We ran TASK on P on Si's site near the interface of nitrided SiO2 on the polar faces of 4H-SiC (0.7 Å into 4H-SiC from interface 1, Si face (0001) of 4H-SiC against nitrided SiO$_2$) (remark: one site in one model; the same calculation in HSE06 missed its lab check) and found that its E$_t$ − E$_v$ (+1/-1), 4H-SiC is 2.86 eV.